{"compound": "amorphous Zr36La26Si26Hf12 oxide", "method": "r2SCAN meta-GGA", "remark": "a learned potential made the glass", "static dielectric constant ε0": 18.4}
{"compound": "a-Ta2O5–HfO2–Al2O3 (70.2 mol% Ta2O5, 24.6 mol% HfO2, 5.3 mol% Al2O3)", "method": "r2SCAN meta-GGA", "remark": "a learned potential made the glass", "static dielectric constant ε0": 16.6}
{"compound": "a-Ta2O5–La2O3–HfO2 (31 mol% Ta2O5, 24 mol% La2O3, 45 mol% HfO2)", "method": "r2SCAN meta-GGA", "remark": "a learned potential made the glass", "static dielectric constant ε0": 22.1}
{"compound": "amorphous In67Sn33 oxide", "method": "r2SCAN+rVV10", "remark": "a learned potential made the glass", "gravimetric density [g/cm^3]": 6.778, "elastic modulus (E) [GPa]": 116, "average number of nearest neighbors per cation": 5.76, "avg. bond length [angstrom]": 2.130, "formation energy [eV/atom]": -1.78}
{"compound": "amorphous La88Ti12 oxide", "method": "r2SCAN+rVV10", "remark": "a learned potential made the glass", "gravimetric density [g/cm^3]": 6.058, "elastic modulus (E) [GPa]": 81.5, "average number of nearest neighbors per cation": 6.35, "avg. bond length [angstrom]": 2.419, "formation energy [eV/atom]": -3.65}
{"compound": "a-ZrO2–TiO2–HfO2 (42 mol% ZrO2, 31 mol% TiO2, 27 mol% HfO2)", "method": "r2SCAN+rVV10", "remark": "a learned potential made the glass", "gravimetric density [g/cm^3]": 6.004, "elastic modulus (E) [GPa]": 132, "average number of nearest neighbors per cation": 6.17, "avg. bond length [angstrom]": 2.070, "formation energy [eV/atom]": -3.56}
{"compound": "a-Hf0.42La0.3Al0.28O1.37N0.22", "method": "r2SCAN+rVV10", "remark": "a learned potential made the glass", "gravimetric density [g/cm^3]": 6.931, "elastic modulus (E) [GPa]": 113, "average number of nearest neighbors per cation": 5.81, "avg. bond length [angstrom]": 2.200, "formation energy [eV/atom]": -3.31}
{"compound": "amorphous Sb39Sn6Te29Se26", "method": "r2SCAN with HSE06's shift", "remark": "a learned potential made the glass", "refractive index (1550 nm)": 4.594}
{"compound": "a-N10Si90 (mass density 2.263 g cm⁻³)", "method": "r2SCAN+rVV10", "remark": "a learned potential made the glass", "elastic modulus (E) [GPa]": 118, "avg. bond length [angstrom]": 2.287, "formation energy [eV/atom]": 0.0992, "hydrostatic pressure P [GPa]": -2.8}
{"compound": "a-Ge17As22Sb24S37 (at.%)", "method": "r2SCAN+rVV10", "remark": "a learned potential made the glass", "gravimetric density [g/cm^3]": 4.311, "elastic modulus (E) [GPa]": 27.1, "average coordination number": 2.82, "avg. bond length [angstrom]": 2.481, "formation energy [eV/atom]": -0.0860}
{"compound": "a-In2O3–SiO2–Al2O3–Ga2O3 (45 mol% In2O3, 33.3 mol% SiO2, 13.3 mol% Al2O3, 8.3 mol% Ga2O3)", "method": "r2SCAN+rVV10", "remark": "a learned potential made the glass", "gravimetric density [g/cm^3]": 5.237, "elastic modulus (E) [GPa]": 98.4, "average number of nearest neighbors per cation": 5.00, "avg. bond length [angstrom]": 1.995, "formation energy [eV/atom]": -2.28}
{"compound": "a-HfO2–MgO–SiO2–Al2O3 (74.2 mol% HfO2, 13.4 mol% MgO, 9.3 mol% SiO2, 3.1 mol% Al2O3)", "method": "r2SCAN with HSE06's shift", "remark": "a learned potential made the glass", "computed Tauc band gap [eV]": 5.47, "refractive index (633 nm)": 1.986}
{"compound": "amorphous La49Ti45Ta6 oxide", "method": "r2SCAN+rVV10", "remark": "a learned potential made the glass", "gravimetric density [g/cm^3]": 5.572, "elastic modulus (E) [GPa]": 99.6, "average number of nearest neighbors per cation": 6.48, "avg. bond length [angstrom]": 2.264, "formation energy [eV/atom]": -3.58}
{"compound": "a-ZnO–Ga2O3–SnO2 (53.8 mol% ZnO, 25 mol% Ga2O3, 21.2 mol% SnO2)", "method": "r2SCAN+rVV10", "remark": "a learned potential made the glass", "gravimetric density [g/cm^3]": 5.555, "elastic modulus (E) [GPa]": 104, "average number of nearest neighbors per cation": 4.59, "avg. bond length [angstrom]": 1.964, "formation energy [eV/atom]": -1.78}
{"compound": "a-GeO2–Nb2O5–TiO2–TeO2 (37.9 mol% GeO2, 14.9 mol% Nb2O5, 25.3 mol% TiO2, 21.8 mol% TeO2)", "method": "r2SCAN with HSE06's shift", "remark": "a learned potential made the glass", "computed Tauc band gap [eV]": 4.09, "refractive index (633 nm)": 2.081}
{"compound": "a-Se40Te40Si20", "method": "HSE06 hybrid DFT", "remark": "a learned potential made the glass", "computed band gap (tail states excluded) [eV]": 1.90}
{"compound": "amorphous Sb38As7Se55", "method": "r2SCAN with HSE06's shift", "remark": "a learned potential made the glass", "refractive index (1550 nm)": 3.388}
{"compound": "amorphous Ti60Zr33Te7 oxide", "method": "r2SCAN with HSE06's shift", "remark": "a learned potential made the glass", "computed Tauc band gap [eV]": 4.07, "refractive index (633 nm)": 2.304}
{"compound": "a-ZrO2-TiO2 (molar ratio 81:19)", "method": "r2SCAN meta-GGA", "remark": "a learned potential made the glass", "static dielectric constant ε0": 23.7}
{"compound": "amorphous Hf92Zr8 oxynitride with 33% N", "method": "r2SCAN+rVV10", "remark": "a learned potential made the glass", "gravimetric density [g/cm^3]": 9.546, "elastic modulus (E) [GPa]": 163, "average number of nearest neighbors per cation": 6.07, "avg. bond length [angstrom]": 2.129, "formation energy [eV/atom]": -3.02}
{"compound": "amorphous In51Zn31Ga9Sn9 oxide", "method": "r2SCAN with HSE06's shift", "remark": "a learned potential made the glass", "refractive index (633 nm)": 2.103}
{"compound": "a-In20Ge29Te51 (at.%)", "method": "r2SCAN with HSE06's shift", "remark": "a learned potential made the glass", "refractive index (1550 nm)": 4.418}
{"compound": "a-Hf0.67Zr0.33O0.84N0.77", "method": "r2SCAN+rVV10", "remark": "a learned potential made the glass", "gravimetric density [g/cm^3]": 8.655, "elastic modulus (E) [GPa]": 169, "average number of nearest neighbors per cation": 5.99, "avg. bond length [angstrom]": 2.149, "formation energy [eV/atom]": -2.72}
{"compound": "amorphous Si58Al42 oxide", "method": "a learned potential", "specific mass [g/cm^3]": 2.404, "number density [atoms/nm³]": 71.79, "coordination number averaged over all cations": 4.095}